compound & space group & method & result \\
\hline
NbSiC2 & R3m, no. 160 & PET-MAD-S 1.6 (machine-learned potential) & elastic stiffness c44 67.02 GPa \\
PdCoOSe & R3m & PET-MAD-S 1.6 (machine-learned potential) & elastic stiffness c44 25.98 GPa; Poisson's ratio from the Hill-averaged bulk and shear moduli 0.354; aggregate compressional wave velocity VP 5.094 km s⁻¹; transverse sound velocity vt of the polycrystalline aggregate 2.420 km s⁻¹; ΘD (elastic) 337.8 K \\
PbAs2O6 & P-31m, no. 162 & r2SCAN meta-GGA & elastic stiffness c44 47.02 GPa; Poisson's ratio from the Hill-averaged bulk and shear moduli 0.294; aggregate compressional wave velocity VP 5.722 km s⁻¹; transverse sound velocity vt of the polycrystalline aggregate 3.090 km s⁻¹; ΘD (elastic) 439.7 K \\
PdPtFe2 & P4/mmm, no. 123 & EAM (force field) & elastic stiffness c44 88.93 GPa \\